Calculations on SrLa3SbSe4 (P2/m, no. 10) with r2SCAN yield a theoretical least direct gap of 0.76 eV.

With r2SCANh, we obtain for Ti2P4TeSe11 (P1, no. 1) a theoretical least direct gap of 1.88 eV, a theoretical band gap with spin-orbit coupling of 1.80 eV, a density of 3.70 g/cm³ and an energy above competing phases of 17 meV/atom.

Calculations on NiFeHfO5 (P-1) with r2SCAN+U yield a theoretical least direct gap of 0.89 eV.

With r2SCAN, we obtain for SrMo2O4 (P2_1/m, no. 11) a theoretical least direct gap of 1.27 eV.